When an ordered monolayer of the amine C12H27N (R-NH2 → RNH2*, R = dodecyl) on bare W(110) substrate (4.04 molecules/nm², 2 per cell) is calculated with BEEF-vdW on rev-vdW-DF2 geometries (remark: not checked against measurements), the per-molecule reaction energy ΔE_r (from the uncoated surface and gaseous reactant, ΔE_r < 0 favorable) is -1.45 eV and the substrate work function before coating is 5.07 eV. We ran BEEF-vdW on rev-vdW-DF2 geometries on an ordered monolayer of the phosphonic acid C4H11O3P (R-PO(OH)2 → RPO3* + H2, R = butyl) on bare Cu(111) substrate (5.21 molecules/nm², 2 per cell) (remark: not checked against measurements; includes a rearrangement of the surface; without spin, though the layer may be magnetic) and found that its per-molecule reaction energy ΔE_r (from the uncoated surface and gaseous reactant, ΔE_r < 0 favorable) is 0.01 eV.